{"compound": "Ba2LaTi2O7", "space_group": "I4/mmm", "system": "neutral O vacancy (site 3 of 3), 24-atom cell", "method": "DFT-PBEsol", "average outward relaxation of the first-neighbor shell around the defect [Å]": 0.017, "largest host-atom relaxation distance [Å]": 0.345}
{"compound": "rhombohedral Zr3N2", "space_group": "R-3c", "system": "neutral zirconium monovacancy (VZr), periodic cell with 30 atoms", "method": "DFT-r2SCAN", "average outward relaxation of the first-neighbor shell around the defect [Å]": 0.156, "largest host-atom relaxation distance [Å]": 0.240}
{"compound": "monoclinic ScTaO4", "space_group": "P2/m", "system": "neutral tantalum antisite on the scandium site (TaSc), periodic cell with 24 atoms", "method": "r2SCAN+D3(BJ)", "average outward relaxation of the first-neighbor shell around the defect [Å]": -0.063, "largest host-atom relaxation distance [Å]": 0.088}
{"compound": "orthorhombic CsB3H8", "space_group": "Cmcm", "system": "neutral hydrogen monovacancy (VH) (site 1 of 3), periodic cell with 72 atoms", "method": "DFT-HSE06", "average outward relaxation of the first-neighbor shell around the defect [Å]": 0.037, "largest host-atom relaxation distance [Å]": 0.839}
{"compound": "tetragonal Nb2MnPd9", "space_group": "P4/mmm", "system": "neutral manganese antisite on the palladium site (MnPd) (site 3 of 4), periodic cell with 24 atoms", "method": "DFT-r2SCAN", "average outward relaxation of the first-neighbor shell around the defect [Å]": -0.001, "largest host-atom relaxation distance [Å]": 0.018}
{"compound": "TiTaCo2", "space_group": "P4/mmm", "system": "neutral Co vacancy, 32-atom cell", "method": "DFT-r2SCAN", "average outward relaxation of the first-neighbor shell around the defect [Å]": -0.014, "largest host-atom relaxation distance [Å]": 0.135}
{"compound": "trigonal TiMo3C2N2", "space_group": "P3m1", "system": "neutral molybdenum monovacancy (VMo) (site 3 of 3), periodic cell with 32 atoms", "method": "DFT-PBEsol", "average outward relaxation of the first-neighbor shell around the defect [Å]": 0.048, "largest host-atom relaxation distance [Å]": 0.147}
{"compound": "MgV2HfO6", "space_group": "R3", "system": "neutral V vacancy (site 1 of 2), 40-atom cell", "method": "DFT-r2SCAN", "average outward relaxation of the first-neighbor shell around the defect [Å]": 0.223, "largest host-atom relaxation distance [Å]": 0.246}
{"compound": "tetragonal AgCuZn2", "space_group": "I-4m2", "system": "neutral copper antisite on the zinc site (CuZn) (site 1 of 2), periodic cell with 36 atoms", "method": "DFT-r2SCAN", "average outward relaxation of the first-neighbor shell around the defect [Å]": -0.028, "largest host-atom relaxation distance [Å]": 0.095}
{"compound": "cubic Sc2RuNi", "space_group": "Fm-3m", "system": "neutral nickel antisite on the ruthenium site (NiRu), periodic cell with 32 atoms", "method": "DFT-r2SCAN", "average outward relaxation of the first-neighbor shell around the defect [Å]": 0.000, "largest host-atom relaxation distance [Å]": 0.006}
{"compound": "La2ScAg", "space_group": "P4mm", "system": "neutral Sc-on-Ag antisite, 32-atom cell", "method": "DFT-r2SCAN", "average outward relaxation of the first-neighbor shell around the defect [Å]": 0.188, "largest host-atom relaxation distance [Å]": 0.189}
{"compound": "trigonal Sc2Pd3Al", "space_group": "P-3m1", "system": "neutral aluminum antisite on the palladium site (AlPd) (next to 1 Al, 6 Pd and 7 Sc), periodic cell with 48 atoms", "method": "DFT-r2SCAN", "average outward relaxation of the first-neighbor shell around the defect [Å]": -0.007, "largest host-atom relaxation distance [Å]": 0.107}
{"compound": "tetragonal WPt9Cu2", "space_group": "P4/mmm", "system": "neutral copper antisite on the platinum site (CuPt) (site 3 of 4), periodic cell with 48 atoms", "method": "DFT-r2SCAN", "average outward relaxation of the first-neighbor shell around the defect [Å]": -0.028, "largest host-atom relaxation distance [Å]": 0.036}
{"compound": "trigonal RbLiSnF6", "space_group": "P312", "system": "neutral fluorine monovacancy (VF), periodic cell with 27 atoms", "method": "DFT-HSE06", "average outward relaxation of the first-neighbor shell around the defect [Å]": 0.116, "largest host-atom relaxation distance [Å]": 0.372}
{"compound": "tetragonal Pd12In3Sb", "space_group": "P4/mmm", "system": "neutral indium monovacancy (VIn) (site 2 of 2), periodic cell with 32 atoms", "method": "DFT-r2SCAN", "average outward relaxation of the first-neighbor shell around the defect [Å]": -0.034, "largest host-atom relaxation distance [Å]": 0.084}
{"compound": "SrCaMgPSb", "space_group": "Cmc21", "system": "neutral Sr vacancy, 30-atom cell", "method": "DFT-r2SCAN", "remark": "doubtful: the result may have an error that comes from the set-up or the analysis", "average outward relaxation of the first-neighbor shell around the defect [Å]": 0.020}
{"compound": "hexagonal MgTa3B8", "space_group": "P6/mmm", "system": "neutral boron monovacancy (VB) (site 2 of 2), periodic cell with 48 atoms", "method": "DFT-r2SCAN", "average outward relaxation of the first-neighbor shell around the defect [Å]": -0.015, "largest host-atom relaxation distance [Å]": 0.063}
{"compound": "ScV2Ga4", "space_group": "I4/mmm", "system": "neutral Ga-on-Sc antisite, 28-atom cell", "method": "DFT-r2SCAN", "average outward relaxation of the first-neighbor shell around the defect [Å]": -0.068, "largest host-atom relaxation distance [Å]": 0.068}
{"compound": "monoclinic La2Cr2C3", "space_group": "C2/m", "system": "neutral lanthanum monovacancy (VLa), periodic cell with 28 atoms", "method": "DFT-r2SCAN", "average outward relaxation of the first-neighbor shell around the defect [Å]": -0.015, "largest host-atom relaxation distance [Å]": 0.473}
{"compound": "tetragonal TiRu6Al5", "space_group": "I4/mmm", "system": "neutral aluminum monovacancy (VAl) (site 1 of 3), periodic cell with 24 atoms", "method": "DFT-r2SCAN", "average outward relaxation of the first-neighbor shell around the defect [Å]": -0.050, "largest host-atom relaxation distance [Å]": 0.075}
{"compound": "rhombohedral CuCo3Ni2S8", "space_group": "R3m", "system": "neutral copper antisite on the cobalt site (CuCo), periodic cell with 28 atoms", "method": "DFT-r2SCAN", "average outward relaxation of the first-neighbor shell around the defect [Å]": 0.077, "largest host-atom relaxation distance [Å]": 0.106}
{"compound": "cubic Sc2MnS4", "space_group": "Fd-3m", "system": "neutral scandium monovacancy (VSc), periodic cell with 28 atoms", "method": "DFT-r2SCAN", "remark": "not the ground state", "average outward relaxation of the first-neighbor shell around the defect [Å]": 0.108, "largest host-atom relaxation distance [Å]": 0.149}
{"compound": "cubic CuMnFe4O8", "space_group": "F-43m", "system": "neutral oxygen monovacancy (VO) (next to 3 Fe and 1 Mn), periodic cell with 28 atoms", "method": "DFT-r2SCAN", "average outward relaxation of the first-neighbor shell around the defect [Å]": 0.061, "largest host-atom relaxation distance [Å]": 0.076}
{"compound": "rhombohedral V3CrSnTe8", "space_group": "R3m", "system": "neutral tellurium monovacancy (v_Te) (next to 1 Sn and 3 V), periodic cell with 26 atoms", "method": "DFT-r2SCAN", "average outward relaxation of the first-neighbor shell around the defect [Å]": -0.001, "largest host-atom relaxation distance [Å]": 0.341}